Q: What does HSE06 on r2SCAN+rVV10 geometries give for polar orthorhombic (Pca21) ZrO2 with Sr on 3.12% of the cation sites and compensating vacancies on 1.56% of the O sites ((001) film at +2% biaxial strain, one quasi-random Zr31SrO63 cell) (remark: not checked against measurements)?
A: The calculated electronic band gap (counting any defect levels) is 4.99 eV.

Q: What does HSE06 on r2SCAN+rVV10 geometries give for polar orthorhombic (Pca21) ZrO2 with Mg on 6.25% of the cation sites and compensating vacancies on 3.12% of the O sites (stress-free, one quasi-random Zr30Mg2O62 cell, uniform polarization reversal with the polar and spacer layers swapping roles)?
A: The calculated electronic band gap (at the transition state) is 5.23 eV.

Task: estimate the DFT (LDA) result for polar orthorhombic (Pca21) HfO₂ with In on 12.5% of the cation sites and compensating vacancies on 3.12% of the O sites (σ = 0, single SQS configuration, Hf₂₈In₄O₆₂) (remark: not checked against measurements).
Answer: calculated electronic band gap (counting any defect levels) 3.35 eV

Q: What does HSE06 on r2SCAN+rVV10 geometries give for a two-dimensional SnSe monolayer with the SnS-type lattice (+2% armchair strain, transverse lattice parameter fixed, optimized from a polar starting geometry) (remark: not checked against measurements)?
A: The calculated electronic band gap is 1.68 eV.

Q: What does HSE06 on r2SCAN+rVV10 geometries give for polar orthorhombic (Pca21) ZrO₂ with Ba on 3.12% of the cation sites and compensating vacancies on 1.56% of the O sites (uniform switching with polar-spacer interchange, (111) film, ε_biax = -1%, one quasirandom Zr₃₁BaO₆₃ cell)?
A: The calculated electronic band gap (at the transition state) is 5.35 eV.

Task: estimate the HSE06 on r2SCAN+rVV10 geometries result for polar orthorhombic (Pca21) Hf₀.₅Zr₀.₅O₂ with Ba on 3.12% of the cation sites and compensating vacancies on 1.56% of the O sites ((111) film, 0% epitaxial strain, one Zr₁₆Hf₁₅BaO₆₃ SQS supercell) (remark: not checked against measurements).
Answer: calculated electronic band gap (counting any defect levels) 5.40 eV

Q: What does DFT-HSE06 give for w-ZnO with 2.08% Se on the anion sublattice (fully relaxed Zn₄₈O₄₇Se supercell) (remark: this method missed its lab check)?
A: The calculated electronic band gap (counting any defect levels) is 2.16 eV.

Task: estimate the HSE06 on r2SCAN+rVV10 geometries result for tetragonal (P42/nmc) Hf0.5Zr0.5O2 with Al on 6.25% of the cation sites and compensating vacancies on 1.56% of the O sites (clamped to the polar phase's (001) plane at 0% biaxial strain, in its own lowest orientation, one quasi-random Hf15Zr15Al2O63 cell) (remark: not checked against measurements; the tetragonal cell is distorted, and is tetragonal only on average).
Answer: calculated electronic band gap (counting any defect levels) 5.64 eV

Task: estimate the HSE06 on r2SCAN+rVV10 geometries result for layered hexagonal ZnO doped with 41.7 cat% Cd, held flat (σ = 0, single SQS configuration, Zn₂₈Cd₂₀O₄₈) (remark: this method missed its lab check).
Answer: calculated electronic band gap (counting any defect levels) 1.76 eV

Task: estimate the DFT-PBEsol result for NaCl-type GaN with 12.5% Zn and 12.5% Hf substitution on the cation sublattice (σ = 0, single SQS configuration, Ga₃₆Zn₆Hf₆N₄₈) (remark: the same calculation in HSE06 missed its lab check).
Answer: calculated electronic band gap (counting any defect levels) 0.90 eV

Task: estimate the DFT-r2SCAN result for planar-constrained hexagonal h-Al₀.₆₇Sc₀.₃₃N doped with Ge on 18.8% of cation sites and charge-balanced by 6.25% cation vacancies (σ = 0, single SQS configuration, Al₂₀Sc₁₆Ge₉N₄₈) (remark: the same calculation in HSE06 missed its lab check).
Answer: calculated electronic band gap (counting any defect levels) 2.29 eV

Q: What does HSE06 on r2SCAN+rVV10 geometries give for rock salt AlN with Zn on 4.17% of the cation sites and Hf on 4.17% of the cation sites (stress-free, one quasi-random Al44Zn2Hf2N48 cell) (remark: this method missed its lab check)?
A: The calculated electronic band gap (counting any defect levels) is 4.23 eV.

Q: What does HSE06 on r2SCAN+rVV10 geometries give for polar orthorhombic (Pca21) Hf₀.₅Zr₀.₅O₂ with Ca on 3.12% of the cation sites and compensating vacancies on 1.56% of the O sites (uniform switching through the tetragonal structure, (001) film, ε_biax = +1%, one quasirandom Zr₁₆Hf₁₅CaO₆₃ cell) (remark: the tetragonal structure is no minimum here, so the path may pass by others)?
A: The calculated electronic band gap (at the transition state) is 5.44 eV.

Task: estimate the r2SCAN+rVV10 result for NaCl-type GaN with 12.5% Mg and 12.5% Hf substitution on the cation sublattice (σ = 0, single SQS configuration, Ga₃₆Mg₆Hf₆N₄₈) (remark: the same calculation in HSE06 missed its lab check).
Answer: calculated electronic band gap (counting any defect levels) 2.00 eV

Q: What does DFT-PBEsol give for Sn-doped antipolar orthorhombic Pbca Hf₀.₅Zr₀.₅O₂ with 6.25% of the cation sites occupied by Sn (σ = 0, single SQS configuration, Hf₁₅Zr₁₅Sn₂O₆₄) (remark: not checked against measurements)?
A: The calculated electronic band gap (counting any defect levels) is 3.71 eV.

Task: estimate the r2SCAN+rVV10 result for non-polar orthorhombic (Pbcn) HfO2 with Al on 6.25% of the cation sites and compensating vacancies on 1.56% of the O sites, with the dopants filling adjacent cation planes in turn, normal to the polar phase's c axis (fully relaxed Hf₃₀Al₂O₆₃ supercell) (remark: not checked against measurements).
Answer: calculated electronic band gap (counting any defect levels) 4.57 eV

Task: estimate the DFT-PBEsol result for wurtzite GaN alloyed with Zn and Nb at 8.33% and 4.17% of the cation sites, respectively (σ = 0, single SQS configuration, Ga₄₂Zn₄Nb₂N₄₈) (remark: the same calculation in HSE06 missed its lab check).
Answer: calculated electronic band gap (counting any defect levels) 1.66 eV

Q: What does HSE06 on r2SCAN+rVV10 geometries give for rutile-phase TiO₂ ((101) film, +0.5% epitaxial strain, P1 structure) (remark: not checked against measurements; its symmetry isn't settled)?
A: The calculated electronic band gap is 3.40 eV.

Task: estimate the DFT-HSE06 result for wurtzite ZnO with Sc on 4.17% of the cation sites and compensating vacancies on 2.08% of the cation sites (stress-free, one quasi-random Zn45Sc2O48 cell) (remark: this method missed its lab check).
Answer: calculated electronic band gap (counting any defect levels) 2.35 eV

Q: What does HSE06 on r2SCAN+rVV10 geometries give for HfO₂:(Y,Ta) in the polar Pca2₁ phase, on 12.5% and 12.5% of cation sites respectively (0 GPa, one Hf₂₄Y₄Ta₄O₆₄ quasirandom supercell, spatially uniform +P to −P switching, tetragonal pathway)?
A: The calculated electronic band gap (at the transition state) is 5.47 eV.

Task: estimate the HSE06 on r2SCAN+rVV10 geometries result for the polar Pca2₁ phase of HfO₂ with 6.25 cat.% Sn ((111) film, -2% epitaxial strain, one Hf₃₀Sn₂O₆₄ SQS supercell) (remark: not checked against measurements).
Answer: calculated electronic band gap (counting any defect levels) 5.72 eV

Task: estimate the HSE06 on r2SCAN+rVV10 geometries result for wurtzite Al₀.₇₅Sc₀.₂₅N carrying Mg on the cation sublattice at 2.08% site occupancy and O on the anion sublattice at 2.08% site occupancy (cell relaxed to zero stress, single Al₃₅Sc₁₂MgN₄₇O SQS, lowest-energy polarization inversion path found with no imposed uniformity, 48 f.u.).
Answer: calculated electronic band gap (at the transition state) 3.85 eV

Task: estimate the r2SCAN+rVV10 result for wurtzite Al₀.₇₅Sc₀.₂₅N alloyed with Ca and Si at 2.08% and 2.08% of the cation sites, respectively (σ = 0, single SQS configuration, Al₃₄Sc₁₂SiCaN₄₈) (remark: the same calculation in HSE06 missed its lab check).
Answer: calculated electronic band gap (counting any defect levels) 3.81 eV

Q: What does HSE06 on r2SCAN+rVV10 geometries give for a B1-SrO/B1-BaO (111) superlattice (sublayers of 2 and 1 cation planes, respectively, stress-free P-3m1 structure) (remark: not checked against measurements)?
A: The calculated electronic band gap is 4.16 eV.

Q: What does DFT (LDA) give for rock-salt ZnO doped with 8.33 at.% Cd (cation basis) (σ = 0, single SQS configuration, Zn₄₄Cd₄O₄₈) (remark: the same calculation in HSE06 missed its lab check)?
A: The calculated electronic band gap (counting any defect levels) is 0.78 eV.

Task: estimate the HSE06 on r2SCAN+rVV10 geometries result for ferroelectric orthorhombic (Pca2_1) HfO₂ with 1.56% uncompensated oxygen vacancies (per O site) (stress: 0, cell: Hf₃₂O₆₃, polarization switching: homogeneous, path: via tetragonal).
Answer: calculated electronic band gap (at the transition state) 2.65 eV

Q: What does r2SCAN+rVV10 give for titanium-deficient F-doped rutile TiO₂ (4 O-site F and 1 Ti vacancy in 8 f.u.) (lowest-energy arrangement identified, zero stress, space group C2/m) (remark: not checked against measurements)?
A: The calculated electronic band gap is 2.57 eV.

Task: estimate the DFT-r2SCAN result for zinc blende AlN with Li on 4.17% of the cation sites and V on 4.17% of the cation sites (stress-free, one quasi-random Al44Li2V2N48 cell) (remark: the same calculation in HSE06 missed its lab check; a structure has almost no gap, so the k-mesh may be too coarse).
Answer: calculated electronic band gap (counting any defect levels) 0.00 eV

Task: estimate the HSE06 on r2SCAN+rVV10 geometries result for wurtzite AlN alloyed with Ca and Si at 8.33% and 8.33% of the cation sites, respectively ((0001) film under -2% biaxial strain, one quasirandom Al₄₀Ca₄Si₄N₄₈ supercell, lowest of the unconstrained polarization-reversal paths found, 48 f.u. reversed).
Answer: calculated electronic band gap (at the transition state) 4.31 eV

Task: estimate the HSE06 on r2SCAN+rVV10 geometries result for brookite TiO₂ with 1 substitutional Ba_Ti and 1 V_O in 8 formula units (most stable configuration found, fully relaxed cell, P1 symmetry) (remark: not checked against measurements; the brookite cell is probably only metastable; the brookite cell is partly reconstructed; the brookite cell's phonons weren't tested).
Answer: calculated electronic band gap 4.16 eV

Q: What does HSE06 on r2SCAN+rVV10 geometries give for zinc blende AlN with Gd on 33.3% of the cation sites (stress-free, one quasi-random Al32Gd16N48 cell) (remark: this method missed its lab check; 4f levels left out)?
A: The calculated electronic band gap (counting any defect levels) is 3.60 eV.

Task: estimate the DFT-HSE06 result for polar orthorhombic (Pca21) Hf₀.₅Zr₀.₅O₂ with Sr on 3.12% of the cation sites and compensating vacancies on 1.56% of the O sites (σ = 0, single SQS configuration, Zr₁₆Hf₁₅SrO₆₃) (remark: not checked against measurements).
Answer: calculated electronic band gap (counting any defect levels) 5.20 eV